DFT results

* orthorhombic TaYN2O in Pmc21, No. 26, pressure: 10 GPa: r2SCAN (remark: doubtful) direction-averaged hole mass mh (harmonic mean) 0.832 m_0
* Sc6IrCo5 in Cmmm, +1.5% uniaxial strain along [001]: r2SCAN magnetic moment 0.11 μ_B/atom
* monoclinic MnGeO4 in C2/m, No. 12: PBEsol magnetic moment 0.50 μ_B/atom
* tetragonal AlNaMg2Te4 in I-42m, No. 121: HSE06 atomic volume 34.0 Å³ per atom
* hexagonal VTi3C2P2 in P-6m2, No. 187, P-6m2 configuration, 20% heteroatomic pairs: PBEsol mean density of states in a window of roughly ±0.4 eV centred on EF 0.458 states/eV per atom, GH 122.0 GPa, Young's modulus (Voigt–Reuss–Hill average) 306.8 GPa, highest zone-center phonon frequency of the computed cell 615.3 1/cm, ΔE relative to the P3m1 configuration -0.545 meV atom⁻¹, Poisson's ratio (Hill) 0.257
* tetragonal FeNi3 in I4/mmm, No. 139: PBEsol mean magnitude of the group velocity on the Fermi surface 2.408 10⁵ m/s, spin polarization around the Fermi energy -66.76 %, GH 107.2 GPa, Young's modulus (Voigt–Reuss–Hill average) 277.4 GPa, elastic stiffness constant C11 309.3 GPa, elastic stiffness constant C12 183.0 GPa
* monoclinic CoFe2Ti3 in Cm, No. 8: MACE-MPA-0 (machine-learned potential) GH 57.67 GPa, Young's modulus (Voigt–Reuss–Hill average) 153.7 GPa, Poisson's ratio (Hill) 0.333, polycrystalline longitudinal elastic wave velocity vl 5.986 km s⁻¹, polycrystalline transverse sound velocity 2.997 km s⁻¹, θD^el 419.9 K
* PdNiF6 in R-3, spins parallel: LDA+U maximum local spin moment 1.740 Bohr magnetons
* monoclinic Sb2STe2 in P2/m, No. 10, -1% [010] uniaxial strain: HSE06+D3 computed direct gap Eg,dir 0.664 eV, median ħω of optical transitions 2.311 eV, strain energy per atom 0.655 meV atom⁻¹, uniaxial stress (+ tensile, − compressive) -0.692 GPa
* K3Li2Nb5O15 in P4/mbm, +1.5% biaxial strain in the (110) plane: PET-OMat-S+D3(BJ) (machine-learned potential) strain energy per atom 6.325 meV atom⁻¹, direction-averaged in-plane stress σip (positive for tension) 5.037 GPa
* rhombohedral Sn3MgC4N8 in R-3m, No. 166: BEEF-vdW elastic stiffness constant C13 49.26 GPa, elastic stiffness constant C33 170.1 GPa, elastic stiffness constant C44 18.26 GPa, Poisson's ratio (Hill) 0.331, polycrystalline longitudinal elastic wave velocity vl 5.099 km s⁻¹, polycrystalline transverse sound velocity 2.562 km s⁻¹
* Lu2S2Te in P-3m1: r2SCAN atomic volume 25.2 Å³ per atom
* trigonal Ag3NiCo2 in P3m1, No. 156: EAM (force field) GH 43.31 GPa, Young's modulus (Voigt–Reuss–Hill average) 117.3 GPa, elastic stiffness constant C11 200.5 GPa, elastic stiffness constant C12 116.4 GPa, elastic stiffness constant C13 89.93 GPa, elastic stiffness constant C33 208.8 GPa
* tetragonal TaSr2O4 in I4/mmm, No. 139: PBEsol lowest ω_opt(Γ) (< 0 if imaginary) 88.96 1/cm
* C6H3F5O3Se in P-1, at 1 GPa: DD-r2SCANH computed VBM–CBM gap 6.50 eV
* triclinic C22H24S2 in P-1, No. 2: r2SCAN+D4 average electron effective mass 3.71 m_0
* orthorhombic Co5IrWTa in Amm2, No. 38: HSE06 lowest ω_opt(Γ) (< 0 if imaginary) 102.0 1/cm
* monoclinic ordered Hf0.5Zr0.25Ti0.25O2 in C2/m, No. 12: r2SCAN E_form -3.71 eV per atom
* tetragonal Pt5Fe3Mn2 in P4/mmm, No. 123, fixed Mn2Fe3Ni5 cell: r2SCAN (remark: doubtful: it relaxed to a cell whose proportions differ from the given one's by over 8%) magnetic moment 1.80 μ_B/atom
* rhombohedral ZnSe in R3m, No. 160: PBEsol direction-averaged hole mass mh (harmonic mean) 0.254 m_0 [measured: ZnSe (zincblende, F-43m): hole mass = 0.6 m_e]
* In2AlP3 in C2/m, +2.25% biaxial strain in the (001) plane, other dimensions held: HSE06 computed VBM–CBM gap 0.00 eV
* V4ZrC4 in I4/m: PET-MAD-S 1.6 (machine-learned potential) atomic volume 10.7 Å³ per atom
* monoclinic Ag5Te2Se in C2/c, No. 15: r2SCAN shortest center-to-vertex distance in the Te coordination polyhedron 2.738 angstrom, maximum first-shell Te–neighbour separation r_max 3.079 angstrom
* orthorhombic CoZr2Si2 in Immm, No. 71: PET-OMat-S (machine-learned potential) atomic volume 16.0 Å³ per atom